Computed values

A V_Pt× center (site 1 of 3) in Sr₂CaPt₄Ga₃ (P-4m2) (30-atom cell, chemical potentials of the pure elements) was studied in GGA-PBEsol, where its E_f equals 1.8 eV.
Within r²SCAN, a Co_Sn× center in Zr₆CoSn₂ (P-62m) (27-atom supercell) is found to have an average outward movement of the atoms coordinating the defect site of -0.201 Å and a greatest distance moved by any host atom of 0.330 Å.
Within GGA-PBEsol, a Ti_Ge× center in ZrTi₂GeO₈ (Cmm2) (48-atom cell, chemical potentials of the pure elements) is found to have an E_f of -4.5 eV.
A V_Bi× center in Ba₃ScBi₂O₉ (P-3m1) (30-atom cell, chemical potentials of the pure elements) was studied in r²SCAN, where its E_f equals 8.7 eV.
A P_S center (site 2 of 2) in ScBi₃S₆ (R-3) (1-in-24 replacement) was studied in HSE06, where its unit cell dimension a equals 11.88 Å, its cell length c equals 13.10 Å, its mean dopant–neighbour distance over the 4 closest atoms equals 2.792 Å and its atomic volume change ΔΩ/Ω0 equals 0.638 %.
ZnWF₆ (R-3) was studied in r²SCAN, where its density of states within about 0.4 eV of the Fermi energy equals 1.005 states/eV per atom.
the MnCo₃(0001) surface (R-3m) (d_slab = 3.9 Å) was studied in r²SCAN+SOC, where its density of states within about 0.2 eV of the Fermi energy equals 0.866 states/eV per atom, its highest spin magnetic moment among all atomic sites equals 3.790 μB and its maximum on-site orbital magnetic moment (absolute value) equals 0.090 μB.
Within TM, a Sb_Ge center (next to 2 Ge and 2 Si) in ordered Si₀.₅Ge₀.₅ (R3) (1-in-16 replacement) (remark: doubtful: it includes the strain energy of another functional's geometry) is found to have an energy of substitution of 0.6 eV.
Within GGA-PBEsol, La₂FeGaC (P4/mmm) is found to have an isotropic aggregate VS of 2.501 km s⁻¹ and a ΘD (elastic) of 304.5 K.
A V_Ni× center in Ni₄AuGa₃ (P4/mmm) (32-atom cell, chemical potentials of the pure elements) was studied in HSE06 (remark: doubtful: it includes the strain energy of another functional's geometry), where its E_f equals 0.5 eV.
Within HSE06, a Sn_Pt× center (site 2 of 4) in Zr₂Pt₉Sn (P4/mmm) (24-atom cell, chemical potentials of the pure elements) (remark: doubtful: it includes the strain energy of another functional's geometry) is found to have an E_f of 2.8 eV.
Within HSE06, the (10-10) face of dihafnium silicide (Hf₂Si) (P-62m) (d_slab = 6.3 Å) is found to have a work function Φ of 4.0 eV.
The (10-10) surface of WMoRu6 (P-3m1) (9.4 Å film) was studied in r²SCAN+SOC, where its work function Φ equals 4.4 eV.
Within GGA-PBEsol, the Pt₃AuZn₄(110) surface (P4/mmm) (d_slab = 8.1 Å) is found to have a surface energy per unit area of 1.7 J/m^2.
Within r²SCAN, a Pd_Zn× center (13-fold site) in HfPdZn₄ (P4/mmm) (24-atom supercell) is found to have a density of states within about 0.4 eV of the Fermi energy of 0.452 states/eV per atom.
the NaAsS₂(001) surface (C2/c) (d_slab = 11.0 Å) was studied in HSE12 (remark: doubtful: it includes the strain energy of another functional's geometry), where its surface energy per unit area equals 0.1 J/m^2.
A Cs_Rb center in RbGaPH (P3m1) (1-in-9 replacement) was studied in GGA-PBEsol, where its energy of substitution equals 0.0 eV.
Within r²SCAN+SOC, a Ca_Ba× center in ordered Ba₀.₅Ca₀.₅AuAs (P-3m1) (24-atom cell, chemical potentials of the pure elements) is found to have an E_f of 0.6 eV.
A Pt_Sn× center in MgPt₆Sn (P4/mmm) (32-atom cell, chemical potentials of the pure elements) was studied in r²SCAN, where its E_f equals 2.1 eV.
HfAuN (Pmmn) was studied in PET-OMat-S (machine-learned potential) (remark: doubtful), where its Hill shear modulus equals 35.14 GPa, its Hill Young's modulus EH equals 96.45 GPa, its ν (Hill average) equals 0.372, its vL (polycrystal) equals 3.631 km s⁻¹, its isotropic aggregate VS equals 1.637 km s⁻¹ and its ΘD (elastic) equals 216.2 K.
Within OFR2, sanguite (potassium copper trichloride) (P2₁/c) (remark: not the ground state) is found to have a theoretical Eg of 0.6 eV.
the EuHfS₃(100) surface (Pnma) (d_slab = 14.1 Å) was studied in GGA-PBEsol, where its density of states within about 0.2 eV of the Fermi energy equals 1.231 states/eV per atom, its spin polarization ratio near the Fermi energy equals 90.50 % and its highest spin magnetic moment among all atomic sites equals 6.751 μB.
A Te_Sb center (site 1 of 3) in ordered InP₀.₆₂₅Sb₀.₃₇₅ (P1) (1-in-6 replacement) was studied in LDA (remark: doubtful: it includes the strain energy of another functional's geometry), where its energy of substitution equals 0.0 eV.
Within optB86b-vdW, a Mo_Sb center (site 4 of 4) in Sb₄Te₃ (C2/m) (1-in-24 replacement) is found to have a theoretical occupied-unoccupied gap of 0.000 eV.
Within HSE06, Ag substituting for Ge in pyrite-type GeN2 (Pa-3) (1 in 16) is found to have a theoretical max. energy gap near EF of 1.873 eV, a theoretical occupied-unoccupied gap of 0.000 eV, a total spin moment per cell of 1 μB and a highest spin magnetic moment among all atomic sites of 0.330 μB.
RuPtP (F-43m) was studied in PET-MAD-S 1.6 (machine-learned potential), where its atomic volume equals 15 A^3/atom.
Within r²SCAN, a (0001) surface slab of TaAlSi (around 11 angstroms thick, outermost aluminum swapped out for gallium) is found to have a work function Φ of 3.9 eV.
Within GGA-PBEsol, a (001) surface slab of CaZnSn (~8 Å thick, indexed on the ordered crystal's axes, outermost Ca replaced by La) is found to have a mean nearest-neighbor separation of 2.825 Å, a thickness between the outermost atoms of 7.401 Å and a distance from a substituted site to the nearest host atom in the film of 3.051 Å.
the Sc₈C₂N₃(110) surface (C2/m) (d_slab = 5.5 Å) was studied in r²SCAN, where its density of states within about 0.2 eV of the Fermi energy equals 0.827 states/eV per atom.
Within r²SCAN, Ag₂HgGeS₃Se (Cm) is found to have a unit cell dimension a of 8.129 Å, a lattice parameter b of 7.975 Å and a cell length c of 7.121 Å.
Within BEEF-vdW, an In_Ti center in β-barium orthotitanate (1-in-4 replacement) is found to have a total spin moment per cell of 0.999 μB and a highest spin magnetic moment among all atomic sites of 0.466 μB.
Within r²SCAN, a V_Ir× center in Zr₂IrCo (R-3m) (32-atom supercell) is found to have an average outward movement of the atoms coordinating the defect site of -0.075 Å and a greatest distance moved by any host atom of 0.076 Å.